formula	space group	theory	result
MgZr(BO3)2	#148	r²SCAN	Mg c-axis RMS displacement at 298 K 0.076 Å; r.m.s. amplitude of thermal vibration of Mg transverse to the c-axis at T = 298 K 0.073 Å; Zr c-axis RMS displacement at 298 K 0.063 Å; r.m.s. amplitude of thermal vibration of Zr transverse to the c-axis at T = 298 K 0.065 Å; B c-axis RMS displacement at 298 K 0.075 Å; r.m.s. amplitude of thermal vibration of B transverse to the c-axis at T = 298 K 0.065 Å
ZnNiP4O12	C2/c	r2SCAN+U	P a-axis RMS displacement at 298 K 0.074 Å; rms displacement of P along the b axis at 298 K 0.071 Å; P c-axis RMS displacement at 298 K 0.078 Å; O a-axis RMS displacement at 298 K 0.099 Å; rms displacement of O along the b axis at 298 K 0.103 Å; O c-axis RMS displacement at 298 K 0.101 Å
Mg2ZnMoN4	#121	r²SCAN	Mg c-axis RMS displacement at 298 K 0.076 Å; r.m.s. amplitude of thermal vibration of Mg transverse to the c-axis at T = 298 K 0.075 Å; Zn c-axis RMS displacement at 298 K 0.086 Å; r.m.s. amplitude of thermal vibration of Zn transverse to the c-axis at T = 298 K 0.078 Å; Mo c-axis RMS displacement at 298 K 0.058 Å; r.m.s. amplitude of thermal vibration of Mo transverse to the c-axis at T = 298 K 0.057 Å
apatite-type Sr5(AsO4)3F	-	r²SCAN	Sr c-axis RMS displacement at 298 K 0.083 Å; r.m.s. amplitude of thermal vibration of Sr transverse to the c-axis at T = 298 K 0.097 Å; As c-axis RMS displacement at 298 K 0.078 Å; r.m.s. amplitude of thermal vibration of As transverse to the c-axis at T = 298 K 0.076 Å; O c-axis RMS displacement at 298 K 0.116 Å; r.m.s. amplitude of thermal vibration of O transverse to the c-axis at T = 298 K 0.123 Å
SrB4S7	#31	r²SCAN	S a-axis RMS displacement at 298 K 0.075 Å; rms displacement of S along the b axis at 298 K 0.079 Å; S c-axis RMS displacement at 298 K 0.076 Å
FeRuP4	#10	r²SCAN	Fe a-axis RMS displacement at 298 K 0.050 Å; rms displacement of Fe along the b axis at 298 K 0.050 Å; Fe c-axis RMS displacement at 298 K 0.048 Å; Ru a-axis RMS displacement at 298 K 0.048 Å; rms displacement of Ru along the b axis at 298 K 0.043 Å; Ru c-axis RMS displacement at 298 K 0.047 Å
Ba3In2(PO4)4	#14	r²SCAN	Ba a-axis RMS displacement at 298 K 0.099 Å; rms displacement of Ba along the b axis at 298 K 0.104 Å; Ba c-axis RMS displacement at 298 K 0.095 Å; In a-axis RMS displacement at 298 K 0.076 Å; rms displacement of In along the b axis at 298 K 0.072 Å; In c-axis RMS displacement at 298 K 0.074 Å
Mg2NiWO6	#146	r2SCAN+U	Mg c-axis RMS displacement at 298 K 0.079 Å; r.m.s. amplitude of thermal vibration of Mg transverse to the c-axis at T = 298 K 0.072 Å; Ni c-axis RMS displacement at 298 K 0.070 Å; r.m.s. amplitude of thermal vibration of Ni transverse to the c-axis at T = 298 K 0.065 Å; W c-axis RMS displacement at 298 K 0.055 Å; r.m.s. amplitude of thermal vibration of W transverse to the c-axis at T = 298 K 0.055 Å
Ag2MnSnSe4	Pmn21	r2SCAN+rVV10	Ag a-axis RMS displacement at 298 K 0.234 Å; rms displacement of Ag along the b axis at 298 K 0.208 Å; Ag c-axis RMS displacement at 298 K 0.190 Å; Mn a-axis RMS displacement at 298 K 0.145 Å; rms displacement of Mn along the b axis at 298 K 0.162 Å; Mn c-axis RMS displacement at 298 K 0.152 Å
monoclinic Cu2SiS3	Cc	r²SCAN	Cu a-axis RMS displacement at 298 K 0.123 Å; rms displacement of Cu along the b axis at 298 K 0.117 Å; Cu c-axis RMS displacement at 298 K 0.118 Å; Si a-axis RMS displacement at 298 K 0.081 Å; rms displacement of Si along the b axis at 298 K 0.082 Å; Si c-axis RMS displacement at 298 K 0.082 Å
Ba3Sc2H2O5	#139	r²SCAN	Ba c-axis RMS displacement at 298 K 0.089 Å; r.m.s. amplitude of thermal vibration of Ba transverse to the c-axis at T = 298 K 0.086 Å; Sc c-axis RMS displacement at 298 K 0.077 Å; r.m.s. amplitude of thermal vibration of Sc transverse to the c-axis at T = 298 K 0.066 Å; O c-axis RMS displacement at 298 K 0.109 Å; r.m.s. amplitude of thermal vibration of O transverse to the c-axis at T = 298 K 0.089 Å
α-Zr2O(PO4)2	-	r²SCAN	O a-axis RMS displacement at 298 K 0.096 Å; rms displacement of O along the b axis at 298 K 0.098 Å; O c-axis RMS displacement at 298 K 0.091 Å
Sc2O2S	#164	r²SCAN	Sc c-axis RMS displacement at 298 K 0.066 Å; r.m.s. amplitude of thermal vibration of Sc transverse to the c-axis at T = 298 K 0.064 Å; O c-axis RMS displacement at 298 K 0.069 Å; r.m.s. amplitude of thermal vibration of O transverse to the c-axis at T = 298 K 0.073 Å; S c-axis RMS displacement at 298 K 0.069 Å; r.m.s. amplitude of thermal vibration of S transverse to the c-axis at T = 298 K 0.073 Å
GdGaGe2O7	#14	r²SCAN	Ge a-axis RMS displacement at 298 K 0.067 Å; rms displacement of Ge along the b axis at 298 K 0.056 Å; Ge c-axis RMS displacement at 298 K 0.066 Å; O a-axis RMS displacement at 298 K 0.095 Å; rms displacement of O along the b axis at 298 K 0.078 Å; O c-axis RMS displacement at 298 K 0.089 Å
MgGaAlTe4	I-4	r2SCAN+rVV10	Mg c-axis RMS displacement at 298 K 0.140 Å; r.m.s. amplitude of thermal vibration of Mg transverse to the c-axis at T = 298 K 0.127 Å; Ga c-axis RMS displacement at 298 K 0.116 Å; r.m.s. amplitude of thermal vibration of Ga transverse to the c-axis at T = 298 K 0.116 Å; Al c-axis RMS displacement at 298 K 0.111 Å; r.m.s. amplitude of thermal vibration of Al transverse to the c-axis at T = 298 K 0.124 Å
Sr2InReO6	#14	r²SCAN	Sr a-axis RMS displacement at 298 K 0.086 Å; rms displacement of Sr along the b axis at 298 K 0.088 Å; Sr c-axis RMS displacement at 298 K 0.085 Å; In a-axis RMS displacement at 298 K 0.061 Å; rms displacement of In along the b axis at 298 K 0.059 Å; In c-axis RMS displacement at 298 K 0.060 Å